Simulation summary

The (C(S) + C(S)) complex in tungstenite (tungsten(IV) sulfide) [P63/mmc, #194] (2H polytype, at the measured lattice, charge -1, D3h symmetry, atom: one of the defect's two C, with 1 C and 3 W as neighbours) was studied in r2SCAN, where its largest eigenvalue of the on-site force-constant matrix (all other atoms held fixed) equals 21.4 eV/Å², its middle eigenvalue of the on-site force-constant matrix with all other atoms held fixed equals 21.3 eV/Å² and its on-site force constant along the softest direction (all other atoms fixed) equals 15.3 eV/Å². The (C(P) + O(P)) complex in zinc-blende indium monophosphide [F-43m, #216] (charge 0, Cs symmetry, atom: the defect's O, with 3 In as neighbours) was studied in r2SCAN (remark: the structure may be metastable in r2SCAN), where its largest eigenvalue of the on-site force-constant matrix (all other atoms held fixed) equals 8.44 eV/Å², its middle eigenvalue of the on-site force-constant matrix with all other atoms held fixed equals 8.27 eV/Å² and its on-site force constant along the softest direction (all other atoms fixed) equals 2.75 eV/Å². The (Na(Sr) + H(i)) complex in tetragonal strontium titanium trioxide [I4/mcm, #140] (charge 0, C1 but nearly Cs symmetry, atom: the defect's H, with 1 O, 1 Na and 1 Sr as neighbours) was studied in r2SCAN (remark: the perfect host has unstable modes in r2SCAN), where its largest eigenvalue of the on-site force-constant matrix (all other atoms held fixed) equals 49.0 eV/Å², its middle eigenvalue of the on-site force-constant matrix with all other atoms held fixed equals 2.08 eV/Å², its on-site force constant along the softest direction (all other atoms fixed) equals 1.52 eV/Å² and its EZP(H) − EZP(D) in the harmonic approximation equals 88 meV. Within r2SCAN, the (N(As) + Zn(Ga)) complex in zinc-blende gallium monoarsenide (charge -1, C3v symmetry, atom: the defect's N, with 3 Ga and 1 Zn as neighbours) is found to have a largest eigenvalue of the on-site force-constant matrix (all other atoms held fixed) of 11.8 eV/Å², a middle eigenvalue of the on-site force-constant matrix with all other atoms held fixed of 11.8 eV/Å² and an on-site force constant along the softest direction (all other atoms fixed) of 8.73 eV/Å². The (Be(Ga) + P(N)) complex in wurtzite gallium mononitride [P63mc, #186] (charge +1, C1 symmetry, atom: the defect's Be, with 3 N and 1 P as neighbours) was studied in r2SCAN, where its largest eigenvalue of the on-site force-constant matrix (all other atoms held fixed) equals 16.6 eV/Å², its middle eigenvalue of the on-site force-constant matrix with all other atoms held fixed equals 16.3 eV/Å² and its on-site force constant along the softest direction (all other atoms fixed) equals 7.71 eV/Å². The (F(O) + Si(In)) complex in c-diindium trioxide (charge +2, C1 symmetry, atom: the defect's F, with 3 In and 3 O as neighbours) was studied in r2SCAN, where its largest eigenvalue of the on-site force-constant matrix (all other atoms held fixed) equals 13.3 eV/Å², its middle eigenvalue of the on-site force-constant matrix with all other atoms held fixed equals 5.45 eV/Å² and its on-site force constant along the softest direction (all other atoms fixed) equals 4.07 eV/Å². N on O's site next to Si on Hf's site in HfO2 [Pca21] (charge +1, at a 3-fold site of O, C1 symmetry, atom: the defect's N, with 1 O, 1 Si and 1 Hf as neighbours) was studied in r2SCAN, where its largest eigenvalue of the on-site force-constant matrix (all other atoms held fixed) equals 29.6 eV/Å², its middle eigenvalue of the on-site force-constant matrix with all other atoms held fixed equals 15.1 eV/Å² and its on-site force constant along the softest direction (all other atoms fixed) equals 5.32 eV/Å². Within r2SCAN, Be on Al's site next to C on N's site in wurtzite AlN [P63mc] (charge +4, C1 symmetry, atom: the defect's C, with 2 N, 1 Be and 1 Al as neighbours) is found to have a largest eigenvalue of the on-site force-constant matrix (all other atoms held fixed) of 40.9 eV/Å², a middle eigenvalue of the on-site force-constant matrix with all other atoms held fixed of 32.2 eV/Å² and an on-site force constant along the softest direction (all other atoms fixed) of 12.5 eV/Å². C on B's site next to O on N's site in h-BN [P63/mmc] (at the measured lattice, charge 0, Cs symmetry, atom: the defect's C, with 2 N as neighbours) was studied in r2SCAN, where its largest eigenvalue of the on-site force-constant matrix (all other atoms held fixed) equals 35.3 eV/Å², its middle eigenvalue of the on-site force-constant matrix with all other atoms held fixed equals 32.1 eV/Å² and its on-site force constant along the softest direction (all other atoms fixed) equals 14.6 eV/Å². Within r2SCAN, the (N(Se) + V(Zn)) complex in cubic zinc monoselenide (charge -2, C3v symmetry, atom: the defect's N, with 3 Zn as neighbours) is found to have a largest eigenvalue of the on-site force-constant matrix (all other atoms held fixed) of 14.7 eV/Å², a middle eigenvalue of the on-site force-constant matrix with all other atoms held fixed of 14.7 eV/Å² and an on-site force constant along the softest direction (all other atoms fixed) of 4.57 eV/Å². Si(Ga) in CuAu-I ordered In0.5Ga0.5As [P-4m2, #115] (In and Ga in alternate (001) planes (the real alloy is mostly random), charge +1, D2d symmetry, atom: the defect's Si, with 4 As as neighbours) was studied in r2SCAN, where its largest eigenvalue of the on-site force-constant matrix (all other atoms held fixed) equals 11.0 eV/Å², its middle eigenvalue of the on-site force-constant matrix with all other atoms held fixed equals 10.9 eV/Å² and its on-site force constant along the softest direction (all other atoms fixed) equals 10.5 eV/Å². Within r2SCAN, the (B(Ge) + O(i)) complex in zinc-blende Si0.5Ge0.5 (an ordered alloy, charge -1, Cs symmetry, atom: the defect's B, with 1 O and 3 Si as neighbours) is found to have a largest eigenvalue of the on-site force-constant matrix (all other atoms held fixed) of 26.3 eV/Å², a middle eigenvalue of the on-site force-constant matrix with all other atoms held fixed of 12.2 eV/Å² and an on-site force constant along the softest direction (all other atoms fixed) of 11.8 eV/Å². Within r2SCAN, the (P(Te) + P(Te)) complex in zinc-blende cadmium(II) telluride (charge +1, C2v symmetry, atom: the other of the defect's two P, with 1 P and 3 Cd as neighbours) is found to have a largest eigenvalue of the on-site force-constant matrix (all other atoms held fixed) of 13.6 eV/Å², a middle eigenvalue of the on-site force-constant matrix with all other atoms held fixed of 8.16 eV/Å² and an on-site force constant along the softest direction (all other atoms fixed) of 4.15 eV/Å². Within r2SCAN, the (F(O) + P(Si)) complex in sinoite (disilicon dinitride oxide) (charge 0, C1 symmetry, atom: the defect's F, with 1 Si as neighbours) is found to have a largest eigenvalue of the on-site force-constant matrix (all other atoms held fixed) of 35.9 eV/Å², a middle eigenvalue of the on-site force-constant matrix with all other atoms held fixed of 3.61 eV/Å² and an on-site force constant along the softest direction (all other atoms fixed) of 2.86 eV/Å². The (V(Si) + F(i)) complex in 4H-carborundum (4H polytype, charge -3, Cs symmetry, atom: the defect's F, with 1 C as neighbours) was studied in r2SCAN, where its largest eigenvalue of the on-site force-constant matrix (all other atoms held fixed) equals 33.9 eV/Å², its middle eigenvalue of the on-site force-constant matrix with all other atoms held fixed equals 3.93 eV/Å² and its on-site force constant along the softest direction (all other atoms fixed) equals 2.66 eV/Å². The (Hf(Y) + Si(Y)) complex in bixbyite yttrium sesquioxide (charge -1, C1 symmetry, atom: the defect's Si, with 2 O as neighbours) was studied in r2SCAN, where its largest eigenvalue of the on-site force-constant matrix (all other atoms held fixed) equals 24.6 eV/Å², its middle eigenvalue of the on-site force-constant matrix with all other atoms held fixed equals 17.9 eV/Å² and its on-site force constant along the softest direction (all other atoms fixed) equals 4.74 eV/Å². Within r2SCAN, the (N(O) + Si(La)) complex in hexagonal lanthanum sesquioxide (charge +2, at a 4-fold site of O, C1 symmetry, atom: the defect's N, with 1 O, 1 Si and 3 La as neighbours) is found to have a largest eigenvalue of the on-site force-constant matrix (all other atoms held fixed) of 27.6 eV/Å², a middle eigenvalue of the on-site force-constant matrix with all other atoms held fixed of 14.5 eV/Å² and an on-site force constant along the softest direction (all other atoms fixed) of 3.79 eV/Å². The (O(Se) + O(Se)) complex in 2H-tungsten(IV) selenide (2H polytype, at the measured lattice, charge 0, D3h symmetry, atom: one of the defect's two O, with 3 W and 1 O as neighbours) was studied in r2SCAN, where its largest eigenvalue of the on-site force-constant matrix (all other atoms held fixed) equals 19.9 eV/Å², its middle eigenvalue of the on-site force-constant matrix with all other atoms held fixed equals 12.5 eV/Å² and its on-site force constant along the softest direction (all other atoms fixed) equals 12.4 eV/Å². The (Ti(Zr) + O(i)) complex in monoclinic zirconium(IV) oxide [P21/c, #14] (charge +1, C1 symmetry, atom: the defect's O, with 1 O and 3 Zr as neighbours) was studied in r2SCAN, where its largest eigenvalue of the on-site force-constant matrix (all other atoms held fixed) equals 28.7 eV/Å², its middle eigenvalue of the on-site force-constant matrix with all other atoms held fixed equals 13.6 eV/Å² and its on-site force constant along the softest direction (all other atoms fixed) equals 4.73 eV/Å².